Calculated properties

Task: estimate the RPBE on rescaled r2SCAN geometries result for a free-standing 0.48 nm thick (111) film of Au (space group Fm-3m) (2 atomic layers, 300 K, current along [1-21]) (remark: not checked against measurements).
Answer: ballistic conductance per width 5.54 G₀/nm, ballistic conductance per cross-sectional area 0.885 ×10¹⁵ S/m², ratio to the bulk's ballistic conductance per area 1.06 and ratio to the bulk's conductivity (at the same constant relaxation time) 1.05

Q: What does PBEsol on rescaled r2SCAN geometries give for a free-standing (0001) slab, 1.11 nm thick, of MoP (space group #187) (7 atomic layers, Mo-terminated on both sides, ordered O adlayer of 5.5 atoms/nm² on the top surface, T = 300 K, transport along [11-20]) (remark: not checked against measurements)?
A: The ballistic conductance per width (Fermi level shifted by -0.2 eV) is 9.26 G₀/nm, the ballistic conductance per width (Fermi level shifted by -0.1 eV) is 8.65 G₀/nm, the ballistic conductance per width (Fermi level shifted by +0.1 eV) is 6.62 G₀/nm and the ballistic conductance per width (Fermi level shifted by +0.2 eV) is 6.02 G₀/nm.

Q: What does PBEsol on rescaled r2SCAN geometries give for a free-standing (001) slab, 1.76 nm thick, of AsTa (space group #109) (at 300 K, transport along the less conducting in-plane <100> axis, 12 atomic planes, top and bottom surfaces differ, upper one terminated by Ta) (remark: not checked against measurements)?
A: The ballistic conductance per width is 7.65 G₀/nm, the ballistic conductance per cross-sectional area is 0.339 ×10¹⁵ S/m², the ratio to the bulk's ballistic conductance per area is 8.37, the ratio to the bulk's conductivity (at the same constant relaxation time) is 5.42 and the share of the ballistic conductance in the majority spin channel is 54 %.

Q: What does PBEsol on rescaled r2SCAN geometries give for a free-standing (110) slab, 1.17 nm thick, of Ta (space group #229) (5 ML, T = 300 K, I ∥ [001]) (remark: not checked against measurements)?
A: The ballistic conductance per width (Fermi level shifted by -0.2 eV) is 27.4 G₀/nm, the ballistic conductance per width (Fermi level shifted by -0.1 eV) is 25.5 G₀/nm, the ballistic conductance per width (Fermi level shifted by +0.1 eV) is 23.3 G₀/nm and the ballistic conductance per width (Fermi level shifted by +0.2 eV) is 22.6 G₀/nm.

Task: estimate the RPBE on rescaled r2SCAN geometries result for a free-standing (11-20) slab, 0.73 nm thick, of CW (space group #187) (5 ML, T = 300 K, I ∥ [0001]) (remark: not checked against measurements; functionals differ widely on its moments).
Answer: ballistic conductance per width (Fermi level shifted by -0.2 eV) 4.02 G₀/nm, ballistic conductance per width (Fermi level shifted by -0.1 eV) 3.78 G₀/nm, ballistic conductance per width (Fermi level shifted by +0.1 eV) 6.46 G₀/nm and ballistic conductance per width (Fermi level shifted by +0.2 eV) 6.68 G₀/nm

Task: estimate the PBEsol on rescaled r2SCAN geometries result for a free-standing 0.75 nm thick (101) film of Mo2N (space group I41/amd) (12 atomic layers, both faces Mo-terminated and cut 0.94 Å above the next Mo/N layer, 300 K, current along [010]) (remark: not checked against measurements).
Answer: ballistic conductance per width (Fermi level shifted by -0.2 eV) 5.60 G₀/nm, ballistic conductance per width (Fermi level shifted by -0.1 eV) 5.22 G₀/nm, ballistic conductance per width (Fermi level shifted by +0.1 eV) 4.10 G₀/nm and ballistic conductance per width (Fermi level shifted by +0.2 eV) 3.84 G₀/nm

Task: estimate the RPBE on rescaled r2SCAN geometries result for a free-standing 0.65 nm thick (0001) film of Os (space group P63/mmc) (3 atomic layers, 300 K, current along [11-20]) (remark: not checked against measurements).
Answer: ballistic conductance per width 12.4 G₀/nm, ballistic conductance per cross-sectional area 1.46 ×10¹⁵ S/m², ratio to the bulk's ballistic conductance per area 1.25 and ratio to the bulk's conductivity (at the same constant relaxation time) 1.08

Q: What does DFT-r2SCAN give for a free-standing (001) slab, 1.77 nm thick, of AsNb (space group #109) (12 atomic layers thick, inequivalent surfaces, Nb-terminated top covered by an ordered nitrogen overlayer at 8.3 atoms nm⁻², T = 300 K, current ∥ the less conductive in-plane ⟨100⟩ axis) (remark: not checked against measurements)?
A: The ballistic conductance per width (Fermi level shifted by -0.2 eV) is 8.52 G₀/nm, the ballistic conductance per width (Fermi level shifted by -0.1 eV) is 8.05 G₀/nm, the ballistic conductance per width (Fermi level shifted by +0.1 eV) is 4.69 G₀/nm and the ballistic conductance per width (Fermi level shifted by +0.2 eV) is 3.60 G₀/nm.

Task: estimate the PBEsol on rescaled r2SCAN geometries result for a free-standing (110) slab, 0.67 nm thick, of W (space group #229) (thickness: 3 atomic layers, top-side adsorbate: ordered H at 7 atoms/nm², temperature: 300 K, transport direction: [1-1-1]) (remark: not checked against measurements).
Answer: ballistic conductance per width 10.5 G₀/nm, ballistic conductance per cross-sectional area 1.22 ×10¹⁵ S/m², ratio to the bulk's ballistic conductance per area 1.28, ratio to the bulk's conductivity (at the same constant relaxation time) 0.888 and ratio to the clean film's ballistic conductance (along the same crystal direction) 0.818

Q: What does RPBE on rescaled r2SCAN geometries give for a free-standing (001) slab, 1.7 nm thick, of Si₂Ti (space group #70) (a shortest and c longest, 8 atomic planes, 5.1 ordered N adatoms per nm² on the top side, I ∥ [100] at 300 K) (remark: not checked against measurements; functionals differ widely on its moments)?
A: The ballistic conductance per width (Fermi level shifted by -0.2 eV) is 10.9 G₀/nm, the ballistic conductance per width (Fermi level shifted by -0.1 eV) is 10.9 G₀/nm, the ballistic conductance per width (Fermi level shifted by +0.1 eV) is 10.8 G₀/nm and the ballistic conductance per width (Fermi level shifted by +0.2 eV) is 11.6 G₀/nm.

Task: estimate the DFT-PBEsol result for a free-standing (110) slab, 3.05 nm thick, of Pt (space group #225) (22 ML, T = 300 K, I ∥ [1-10]) (remark: not checked against measurements).
Answer: ballistic conductance per width 75.0 G₀/nm, ballistic conductance per cross-sectional area 1.91 ×10¹⁵ S/m², ratio to the bulk's ballistic conductance per area 0.892 and ratio to the bulk's conductivity (at the same constant relaxation time) 0.764

Task: estimate the DFT-r2SCAN result for a free-standing (111) slab, 1.15 nm thick, of Al (space group #225) (5 ML, T = 300 K, I ∥ [1-21]) (remark: not checked against measurements).
Answer: ballistic conductance per width (Fermi level shifted by -0.2 eV) 21.1 G₀/nm, ballistic conductance per width (Fermi level shifted by -0.1 eV) 21.7 G₀/nm, ballistic conductance per width (Fermi level shifted by +0.1 eV) 21.6 G₀/nm and ballistic conductance per width (Fermi level shifted by +0.2 eV) 21.6 G₀/nm

Task: estimate the DFT-r2SCAN result for a free-standing (010) slab, 0.5 nm thick, of NiSi (space group #62) (3 ML, T = 300 K, I ∥ [100]) (remark: not checked against measurements).
Answer: ballistic conductance per width 3.80 G₀/nm, ballistic conductance per cross-sectional area 0.588 ×10¹⁵ S/m², ratio to the bulk's ballistic conductance per area 0.909 and ratio to the bulk's conductivity (at the same constant relaxation time) 0.533

Task: estimate the DFT-r2SCAN result for a free-standing (110) slab, 1.77 nm thick, of Ir (space group #225) (13 ML, T = 300 K, I ∥ [1-10]) (remark: not checked against measurements).
Answer: ballistic conductance per width (Fermi level shifted by -0.2 eV) 33.9 G₀/nm, ballistic conductance per width (Fermi level shifted by -0.1 eV) 33.5 G₀/nm, ballistic conductance per width (Fermi level shifted by +0.1 eV) 34.8 G₀/nm and ballistic conductance per width (Fermi level shifted by +0.2 eV) 36.5 G₀/nm

Q: What does PBEsol on rescaled r2SCAN geometries give for a free-standing (110) slab, 1.12 nm thick, of Mo (space group #229) (thickness: 5 atomic layers, top-side adsorbate: ordered Cl at 7.1 atoms/nm², temperature: 300 K, transport direction: [001]) (remark: not checked against measurements; the adsorbed atoms are so close that they probably repel and overlap)?
A: The ballistic conductance per width (Fermi level shifted by -0.2 eV) is 15.4 G₀/nm, the ballistic conductance per width (Fermi level shifted by -0.1 eV) is 14.2 G₀/nm, the ballistic conductance per width (Fermi level shifted by +0.1 eV) is 14.8 G₀/nm and the ballistic conductance per width (Fermi level shifted by +0.2 eV) is 16.2 G₀/nm.

Task: estimate the DFT-r2SCAN result for a free-standing 0.63 nm thick (110) film of RhAl (space group Pm-3m) (3 atomic layers, with 8 Cl atoms/nm² adsorbed in an ordered layer on the top face, 300 K, current along [001]) (remark: not checked against measurements; the adsorbed atoms are so close that they probably repel and overlap).
Answer: ballistic conductance per width 5.64 G₀/nm, ballistic conductance per cross-sectional area 0.692 ×10¹⁵ S/m², ratio to the bulk's ballistic conductance per area 1.48, ratio to the bulk's conductivity (at the same constant relaxation time) 1.18 and ratio to the clean film's ballistic conductance (along the same crystal direction) 0.833

Q: What does PBEsol on rescaled r2SCAN geometries give for a free-standing (110) slab, 0.68 nm thick, of Si₂W (space group #139) (thickness: 3 atomic layers, top-side adsorbate: ordered F at 5.6 atoms/nm², temperature: 300 K, transport direction: [1-1-1]) (remark: not checked against measurements)?
A: The ballistic conductance per width is 5.33 G₀/nm, the ballistic conductance per cross-sectional area is 0.606 ×10¹⁵ S/m², the ratio to the bulk's ballistic conductance per area is 3.61, the ratio to the bulk's conductivity (at the same constant relaxation time) is 1.57, the share of the ballistic conductance in the majority spin channel is 50 % and the ratio to the clean film's ballistic conductance (along the same crystal direction) is 0.721.

Q: What does DFT-r2SCAN give for a free-standing (110) slab, 1.21 nm thick, of Rh (space group #225) (9 ML, T = 300 K, I ∥ [1-10]) (remark: not checked against measurements; magnetic here, unlike the bulk, perhaps spuriously; functionals differ widely on its moments)?
A: The ballistic conductance per width (Fermi level shifted by -0.2 eV) is 26.3 G₀/nm, the ballistic conductance per width (Fermi level shifted by -0.1 eV) is 26.4 G₀/nm, the ballistic conductance per width (Fermi level shifted by +0.1 eV) is 26.6 G₀/nm and the ballistic conductance per width (Fermi level shifted by +0.2 eV) is 27.9 G₀/nm.

Task: estimate the DFT-r2SCAN result for a free-standing (110) slab, 1.82 nm thick, of AlNi (space group #221) (thickness: 9 atomic layers, top-side adsorbate: ordered H at 8.6 atoms/nm², temperature: 300 K, transport direction: [001]) (remark: not checked against measurements).
Answer: ballistic conductance per width (Fermi level shifted by -0.2 eV) 20.1 G₀/nm, ballistic conductance per width (Fermi level shifted by -0.1 eV) 19.1 G₀/nm, ballistic conductance per width (Fermi level shifted by +0.1 eV) 18.6 G₀/nm and ballistic conductance per width (Fermi level shifted by +0.2 eV) 18.5 G₀/nm

Q: What does DFT-r2SCAN give for a free-standing (100) slab, 1.04 nm thick, of AlRu (space group #221) (7 atomic layers, Al-terminated on both sides, ordered F adlayer of 5.6 atoms/nm² on the top surface, T = 300 K, transport along [011]) (remark: not checked against measurements)?
A: The ballistic conductance per width (Fermi level shifted by -0.2 eV) is 13.7 G₀/nm, the ballistic conductance per width (Fermi level shifted by -0.1 eV) is 12.8 G₀/nm, the ballistic conductance per width (Fermi level shifted by +0.1 eV) is 9.99 G₀/nm and the ballistic conductance per width (Fermi level shifted by +0.2 eV) is 8.84 G₀/nm.

Q: What does PBEsol on rescaled r2SCAN geometries give for a free-standing (100) slab, 0.72 nm thick, of Cu (space group #225) (thickness: 4 atomic layers, top-side adsorbate: ordered F at 7.8 atoms/nm², temperature: 300 K, transport direction: [001]) (remark: not checked against measurements)?
A: The ballistic conductance per width (Fermi level shifted by -0.2 eV) is 6.95 G₀/nm, the ballistic conductance per width (Fermi level shifted by -0.1 eV) is 6.72 G₀/nm, the ballistic conductance per width (Fermi level shifted by +0.1 eV) is 5.25 G₀/nm and the ballistic conductance per width (Fermi level shifted by +0.2 eV) is 4.83 G₀/nm.

Task: estimate the PBEsol on rescaled r2SCAN geometries result for a free-standing (10-10) slab, 1.27 nm thick, of NTa (space group #187) (thickness: 10 atomic layers, surfaces: nonequivalent, top termination: Ta, temperature: 300 K, current direction: [1-210]) (remark: not checked against measurements; a slightly lower magnetic state may exist).
Answer: ballistic conductance per width 8.52 G₀/nm, ballistic conductance per cross-sectional area 0.521 ×10¹⁵ S/m², ratio to the bulk's ballistic conductance per area 11.2 and ratio to the bulk's conductivity (at the same constant relaxation time) 10.7

Q: What does PBEsol + non-self-consistent spin-orbit coupling on rescaled r2SCAN geometries give for a free-standing 0.46 nm thick (111) film of Mo3Si (space group Pm-3n) (7 atomic layers, both faces Si-terminated, 300 K, current along [1-21]) (remark: not checked against measurements)?
A: The ballistic conductance per width is 1.79 G₀/nm, the ballistic conductance per cross-sectional area is 0.304 ×10¹⁵ S/m², the ratio to the bulk's ballistic conductance per area is 0.392 and the ratio to the bulk's conductivity (at the same constant relaxation time) is 0.0929.

Task: estimate the DFT-r2SCAN result for a free-standing (101) slab, 3 nm thick, of Al₂Cu (space group #140) (48 atomic planes, Al termination top and bottom, bulk-truncated d_12(Al–Cu) = 0.34 Å, 300 K, I ∥ [1-1-1]) (remark: not checked against measurements).
Answer: ballistic conductance per width 21.6 G₀/nm, ballistic conductance per cross-sectional area 0.558 ×10¹⁵ S/m², ratio to the bulk's ballistic conductance per area 0.585 and ratio to the bulk's conductivity (at the same constant relaxation time) 0.386

Task: estimate the DFT-r2SCAN result for a free-standing (111) slab, 0.71 nm thick, of Al₃Sc (space group #221) (thickness: 3 atomic layers, top-side adsorbate: ordered O at 3.5 atoms/nm², temperature: 300 K, transport direction: [1-21]) (remark: not checked against measurements).
Answer: ballistic conductance per width 3.12 G₀/nm, ballistic conductance per cross-sectional area 0.341 ×10¹⁵ S/m², ratio to the bulk's ballistic conductance per area 0.607 and ratio to the bulk's conductivity (at the same constant relaxation time) 0.285

Task: estimate the PBEsol on rescaled r2SCAN geometries result for a free-standing (100) slab, 0.44 nm thick, of CoSi (space group #198) (at 300 K, transport along the less conducting in-plane <100> axis, 8 atomic layers thick, two Co/Si surfaces each cut 1.32 Å above the adjacent Co/Si layer) (remark: not checked against measurements; functionals differ widely on its moments).
Answer: ballistic conductance per width 3.20 G₀/nm, ballistic conductance per cross-sectional area 0.566 ×10¹⁵ S/m², ratio to the bulk's ballistic conductance per area 7.48, ratio to the bulk's conductivity (at the same constant relaxation time) 8.18 and share of the ballistic conductance in the majority spin channel 45 %

Task: estimate the DFT-r2SCAN result for a free-standing (0001) slab, 2.99 nm thick, of Ru (space group #194) (thickness: 14 atomic layers, top-side adsorbate: ordered N at 7.9 atoms/nm², temperature: 300 K, transport direction: [1-100]) (remark: not checked against measurements).
Answer: ballistic conductance per width 51.0 G₀/nm, ballistic conductance per cross-sectional area 1.32 ×10¹⁵ S/m², ratio to the bulk's ballistic conductance per area 0.940, ratio to the bulk's conductivity (at the same constant relaxation time) 0.721 and ratio to the clean film's ballistic conductance (along the same crystal direction) 0.898

Q: What does PBEsol on rescaled r2SCAN geometries give for a free-standing (111) slab, 1.15 nm thick, of Nb (space group #229) (12 ML, T = 300 K, I ∥ [1-21]) (remark: not checked against measurements; functionals differ widely on its moments)?
A: The ballistic conductance per width is 8.01 G₀/nm, the ballistic conductance per cross-sectional area is 0.545 ×10¹⁵ S/m², the ratio to the bulk's ballistic conductance per area is 0.283 and the ratio to the bulk's conductivity (at the same constant relaxation time) is 0.109.

Q: What does PBEsol + non-self-consistent spin-orbit coupling on rescaled r2SCAN geometries give for a free-standing 0.54 nm thick (010) film of PtSi (space group Pnma) (3 atomic layers, 300 K, current along [001]) (remark: not checked against measurements)?
A: The ballistic conductance per width is 2.99 G₀/nm, the ballistic conductance per cross-sectional area is 0.430 ×10¹⁵ S/m², the ratio to the bulk's ballistic conductance per area is 1.10 and the ratio to the bulk's conductivity (at the same constant relaxation time) is 0.637.

Q: What does DFT-r2SCAN give for a free-standing (110) slab, 0.75 nm thick, of CoSi₂ (space group #225) (4 ML, T = 300 K, I ∥ [1-10]) (remark: not checked against measurements)?
A: The ballistic conductance per width (Fermi level shifted by -0.2 eV) is 6.01 G₀/nm, the ballistic conductance per width (Fermi level shifted by -0.1 eV) is 6.35 G₀/nm, the ballistic conductance per width (Fermi level shifted by +0.1 eV) is 7.88 G₀/nm and the ballistic conductance per width (Fermi level shifted by +0.2 eV) is 7.22 G₀/nm.

Task: estimate the DFT-r2SCAN result for a free-standing (111) slab, 1.24 nm thick, of NiSi₂ (space group #225) (12-atomic-layer slab, both surfaces Si-terminated, unrelaxed spacing of 0.78 Å to the subsurface Ni layer, ordered Cl adlayer (8 atoms/nm²) on the top surface, T = 300 K, transport along [10-1]) (remark: not checked against measurements).
Answer: ballistic conductance per width (Fermi level shifted by -0.2 eV) 7.63 G₀/nm, ballistic conductance per width (Fermi level shifted by -0.1 eV) 7.34 G₀/nm, ballistic conductance per width (Fermi level shifted by +0.1 eV) 7.40 G₀/nm and ballistic conductance per width (Fermi level shifted by +0.2 eV) 8.47 G₀/nm

Q: What does DFT-r2SCAN give for a free-standing (111) slab, 0.84 nm thick, of AlPt (space group #198) (asymmetric slab of 12 atomic layers, Pt-terminated top surface cut 0.87 Å above the next Al layer, T = 300 K, transport along [1-21]) (remark: not checked against measurements)?
A: The ballistic conductance per width (Fermi level shifted by -0.2 eV) is 3.70 G₀/nm, the ballistic conductance per width (Fermi level shifted by -0.1 eV) is 3.69 G₀/nm, the ballistic conductance per width (Fermi level shifted by +0.1 eV) is 2.15 G₀/nm and the ballistic conductance per width (Fermi level shifted by +0.2 eV) is 1.97 G₀/nm.